First-principles data

With r²SCAN+rVV10, we obtain for the reaction O-H* + BCl3 → O-BCl2* + HCl on amorphous Si₂N₂O substrate exposing 1.7 NH₂, 3.4 OH and 3.4 NH sites per square nanometer (in-plane cell area 1.18 nm²) (remark: one patch of a glass that a learned potential made; the slab has a lower form) a Bader charge of the reacting O atom at the transition state of -1.68 e, a Bader charge of the reacting H atom at the transition state of 0.51 e, a Bader charge of the reacting N atom at the transition state of -1.45 e, a Bader charge of the reacting B atom at the transition state of 2.21 e and a Bader charge of the reacting Cl atom at the transition state of -0.70 e.
Calculations on Ar at an interstitial site (Arᵢ) in CoSi₂ [Fm3̄m] with PBEsol + defect scattering theory (remark: not checked against measurements; a host atom left its site as it relaxed; may depend on the cell's size) yield a residual resistivity per atomic percent in the dilute limit of 21.1 μΩ cm per at.%.
With HSE06 on r²SCAN geometries, we obtain for bulk ZnO (P63mc) in which cadmium occupies 2.78% of the zinc positions (impurity density 1.2×10²¹ cm⁻³) (periodically repeated neutral dopants, lattice constants fixed at the undoped r2SCAN values, no SOC) (remark: this method missed its lab check) a calculated Eg(doped) − Eg(undoped), taken between host-like band edges of -0.058 eV.
Calculations on the reaction CCHC* → CCC* + H* on Al-terminated Al3Ti(110) with rev-vdW-DF2 (remark: not checked against measurements) yield a ΔE_rxn (species adsorbed separately) of -0.05 eV.